First-principles data

1. monoclinic BaIrO3 (C2/m): DFT-r2SCAN intermediate-to-maximum principal plasma frequency ratio 0.70, α_sol (flat surface) 74 %, visible light transmittance of a film 10 nm thick 86 %, localized surface plasmon resonance quality factor −ε_1/ε_2 at 633 nm 0.00, spectral reflectance at 633 nm 22 %, absolute reflectance anisotropy between polarizations at 633 nm 15 points
2. RhTe2 (C2/m): DFT-r2SCAN intermediate-to-maximum principal plasma frequency ratio 0.85, α_sol (flat surface) 47 %, localized surface plasmon resonance quality factor −ε_1/ε_2 at 1064 nm 0.00, spectral reflectance at 1064 nm 53 %, absolute reflectance anisotropy between polarizations at 1064 nm 9 points
3. Cu2In3Sn (Fmm2): DFT-r2SCAN intermediate-to-maximum principal plasma frequency ratio 0.97, α_sol (flat surface) 18 %, visible light transmittance of a film 10 nm thick 12 %, localized surface plasmon resonance quality factor −ε_1/ε_2 at 633 nm 0.91, spectral reflectance at 633 nm 78 %, absolute reflectance anisotropy between polarizations at 633 nm 2 points
4. PtGaAl (F-43m): DFT-r2SCAN intermediate-to-maximum principal plasma frequency ratio 1, α_sol (flat surface) 19 %, visible light transmittance of a film 10 nm thick 54 %, localized surface plasmon resonance quality factor −ε_1/ε_2 at 633 nm 3.46, spectral reflectance at 633 nm 88 %, absolute reflectance anisotropy between polarizations at 633 nm 0 points
5. Ti4SbN4 (I4/mmm): DFT-r2SCAN intermediate-to-maximum principal plasma frequency ratio 1, α_sol (flat surface) 31 %, visible light transmittance of a film 10 nm thick 46 %, localized surface plasmon resonance quality factor −ε_1/ε_2 at 800 nm 1.41, spectral reflectance at 800 nm 76 %, absolute reflectance anisotropy between polarizations at 800 nm 26 points
6. LiCuGa2 (Fm-3m): r2SCAN+rVV10 intermediate-to-maximum principal plasma frequency ratio 1, α_sol (flat surface) 25 %, visible light transmittance of a film 10 nm thick 9 %, localized surface plasmon resonance quality factor −ε_1/ε_2 at 633 nm 0.36, spectral reflectance at 633 nm 72 %, absolute reflectance anisotropy between polarizations at 633 nm 0 points
7. SrNiH3 (P63/mmc): DFT-r2SCAN intermediate-to-maximum principal plasma frequency ratio 0.67, α_sol (flat surface) 70 %, visible light transmittance of a film 10 nm thick 58 %, localized surface plasmon resonance quality factor −ε_1/ε_2 at 633 nm 0.00, spectral reflectance at 633 nm 22 %, average interband ε_2 from 800 to 2500 nm 5.3
8. TlGeAs (P-3m1): r2SCAN+rVV10 intermediate-to-maximum principal plasma frequency ratio 1, α_sol (flat surface) 45 %, visible light transmittance of a film 10 nm thick 33 %, localized surface plasmon resonance quality factor −ε_1/ε_2 at 1064 nm 0.71, spectral reflectance at 1064 nm 70 %, absolute reflectance anisotropy between polarizations at 1064 nm 7 points
9. Ta2NbRh (Fm-3m): DFT-r2SCAN intermediate-to-maximum principal plasma frequency ratio 1, α_sol (flat surface) 33 %, visible light transmittance of a film 10 nm thick 8 %, localized surface plasmon resonance quality factor −ε_1/ε_2 at 633 nm 0.00, spectral reflectance at 633 nm 66 %, absolute reflectance anisotropy between polarizations at 633 nm 0 points
10. ErSiS (P3m1): DFT-r2SCAN intermediate-to-maximum principal plasma frequency ratio 1, α_sol (flat surface) 44 %, visible light transmittance of a film 10 nm thick 74 %, localized surface plasmon resonance quality factor −ε_1/ε_2 at 633 nm 0.60, spectral reflectance at 633 nm 41 %, absolute reflectance anisotropy between polarizations at 633 nm 16 points
11. D022 HfAl3 (I4/mmm): DFT-r2SCAN intermediate-to-maximum principal plasma frequency ratio 1, α_sol (flat surface) 47 %, visible light transmittance of a film 10 nm thick 16 %, localized surface plasmon resonance quality factor −ε_1/ε_2 at 633 nm 0.00, spectral reflectance at 633 nm 48 %, absolute reflectance anisotropy between polarizations at 633 nm 15 points
12. Na2PdSn (F-43m): DFT-r2SCAN intermediate-to-maximum principal plasma frequency ratio 1, α_sol (flat surface) 31 %, visible light transmittance of a film 10 nm thick 73 %, localized surface plasmon resonance quality factor −ε_1/ε_2 at 633 nm 2.45, spectral reflectance at 633 nm 76 %, absolute reflectance anisotropy between polarizations at 633 nm 0 points
13. ScAl5N5 (P3m1): DFT-r2SCAN intermediate-to-maximum principal plasma frequency ratio 1, α_sol (flat surface) 65 %, visible light transmittance of a film 200 nm thick 1 %, localized surface plasmon resonance quality factor −ε_1/ε_2 at 555 nm 0.00, spectral reflectance at 555 nm 24 %, absolute reflectance anisotropy between polarizations at 555 nm 10 points
14. TaC (P6_3/mmc): r2SCAN+rVV10 intermediate-to-maximum principal plasma frequency ratio 1, α_sol (flat surface) 33 %, visible light transmittance of a film 10 nm thick 35 %, localized surface plasmon resonance quality factor −ε_1/ε_2 at 633 nm 0.80, spectral reflectance at 633 nm 66 %, absolute reflectance anisotropy between polarizations at 633 nm 1 points
15. Th4As5S3 (P4mm): r2SCAN+rVV10 intermediate-to-maximum principal plasma frequency ratio 1, α_sol (flat surface) 50 %, visible light transmittance of a film 10 nm thick 52 %, localized surface plasmon resonance quality factor −ε_1/ε_2 at 633 nm 0.00, spectral reflectance at 633 nm 33 %, absolute reflectance anisotropy between polarizations at 633 nm 4 points
16. CuAlOSe (P4/nmm): DFT-r2SCAN intermediate-to-maximum principal plasma frequency ratio 1, α_sol (flat surface) 65 %, visible light transmittance of a film 200 nm thick 0.00 %, localized surface plasmon resonance quality factor −ε_1/ε_2 at 555 nm 0.00, spectral reflectance at 555 nm 37 %, absolute reflectance anisotropy between polarizations at 555 nm 4 points